First-principles data

| Compound | Space group | Case | Method | Remark | Result |
|---|---|---|---|---|---|
| InB2P2As | P3m1 | Se substituting for As, 1 in 4 | DFT-r2SCAN | - | lattice constant a 3.562 Å; lattice constant c 9.105 Å; mean distance from the doped site to its 4 nearest neighbours 2.257 Å; change in volume per atom 0.839 % |
| MgSc5Se6 (010) surface | C2/m | film 11.5 angstroms in thickness | DFT-HSE06 | - | density of states within about 0.2 eV of the Fermi level 0.436 states/eV per atom |
| hashemite (barium chromate) | - | (100) facet, film 4.5 angstroms in thickness | DFT-HSE06 | - | surface energy 0.3 J/m2 |
| Ta2VFe | Fm-3m | (110) surface, 6.5 Å film | DFT-PBEsol | - | work function 4.7 eV |
| Cu2GaPtSc4 (10-10) surface | R-3m | film 6.6 angstroms in thickness | vdW-DF3-opt2 | doubtful: it includes the strain energy of another functional's geometry | surface energy 1.6 J/m2 |
| Al9Mo2Ni | P1 | neutral Al_Mo center (next to 9 Al and 3 Ni), supercell size: 36 atoms | HSE12s | - | density of states within about 0.4 eV of the Fermi level 0.234 states/eV per atom |
| MgSc2YZn4 (10-10) surface | R-3m | film 4.1 angstroms in thickness | DFT-r2SCAN | - | surface energy 1.3 J/m2 |
| Ga4SbP3 | P63mc | - | PET-OMat-S (machine-learned potential) | - | energy of mixing from GaP and GaSb in the P63mc structure 40.16 meV/atom |
| Mo2Si3C5 | Imm2 | (010) surface, 22.9 Å film | DFT (LDA) | doubtful: it includes the strain energy of another functional's geometry | surface energy 1.8 J/m2 |
| Sr2IrPt | R3m | - | TM | - | density of states within about 0.4 eV of the Fermi level 0.884 states/eV per atom |
| Ca2Pd9Zr | P4/mmm | neutral V_Pd center (site 3 of 4), supercell size: 24 atoms | DFT-r2SCAN | - | density of states within about 0.4 eV of the Fermi level 0.484 states/eV per atom |
| Lu5O12SbTe | P1 | - | HSE06+D3 | - | volume 13 Å³/atom |
| Co4Pt2TaTi | Pmm2 | neutral V_Co center (site 4 of 4), pure-element reservoirs, 32-atom supercell | PET-OMat-S (machine-learned potential) | - | formation energy 1.4 eV |
| Ta4Nb4AsP7 | Cm | - | WC | - | density of states within about 0.4 eV of the Fermi level 0.223 states/eV per atom |
| Hg2Mo2O7 | P2/c | Pt_Hg center, substitution level 1/8 | DFT-HSE06 | - | substitution energy 1.5 eV |
| Ge3O8Sn | P2/m | Se_O center (site 3 of 4), substitution level 1/32 | AM05 | doubtful: it includes the strain energy of another functional's geometry | substitution energy 5.0 eV |